We ran r2SCAN+rVV10 on a freestanding (101)-oriented tetragonal HfO2 (P42/nmc) thin film with a thickness of 6 cation layers (indexed on a 3.6 × 3.6 × 5.2 Å cell, bare, doped with 1 Nb for Hf and 1 N for O per 45 Å² cell, dopants in the outermost cation layer) (remark: not checked against measurements; the doped film is only metastable) and found that its solution energy (taking up monoclinic NbON and giving off monoclinic HfO2) is 0.268 eV per Nb and its change on doping in the vacuum-level step (face near the dopants minus far face) is -0.09 eV.